Computed values

Calculations on a surface Hf atom (bonded to 5 O and H; 0.9 Å below the adsorbate-free surface's top heavy atom) beside reacted trisilylamine (split into H8NSi3 (on Hf and O) and H (on Hf)) on pristine monoclinic HfO₂(001) (surface coverage 0.95 nm⁻²) with r2SCAN+rVV10 (remark: the surface is metastable, as it has a lower form; other products may be lower) yield a shortest bond length Hf-O of 2.00 Å, a longest bond length Hf-O of 2.28 Å and a bond length Hf-H of 2.04 Å.